formula  symmetry  system  method  remark  result  experiment
Ag2CoSnS4  I-42m, no. 121  +0.8% biaxial strain parallel to (100)  SevenNet-l3i5 (machine-learned potential)  -  volume 23.1 Å³/atom  -
Y6Sb3AsSe2  C2, no. 5  -  revTPSS  doubtful: it includes the strain energy of another functional's geometry  energy of mixing from Y3Sb2Se and Y3As2Se in the Immm structure 9.145 meV/atom  -
CsBrF2  R-3m, no. 166  -0.75% biaxial strain parallel to (0001)  AM05  -  volume 24.7 Å³/atom  -
MoAu2Cu  P4/mmm  -  EAM (force field)  without LO-TO splitting  top optical phonon 172 cm-1  -
HfAgInSn  Pmmm, no. 47  -  DFT (PBEsol)  -  lowest optical phonon at the zone centre (negative if imaginary) 79.21 cm⁻¹; electron-phonon coupling constant λ 0.409; electrons' mean free path at 300 K 8.964 nm  -
zinc-blende BeSe  -  -  DD-r2SCANH  -  calculated band gap 4.08 eV  band gap = 4.2 eV
HfZrMoIr  F-43m, no. 216  -  DFT (PBEsol)  -  elastic Debye temperature 330.8 K  -
Rh3Zn2In  P4/mmm, no. 123  -  r2SCAN+D3(BJ)  -  energy of formation -0.49 eV/atom  -
Zn4TaNbN6  Cm, no. 8  -  r2SCAN meta-GGA  -  energy of formation -0.65 eV/atom  -
LaPtGaN  P4/nmm  -  optB88-vdW  -  density of states within about 0.2 eV of the Fermi level 0.316 states/eV per atom  -
MoNi5  Cmmm, no. 65  -  MACE-MPA-0 (machine-learned potential)  -  volume 11.6 Å³/atom  -
Ta2Ti2CN  Imm2, no. 44  -  r2SCAN meta-GGA  -  volume 13.4 Å³/atom  -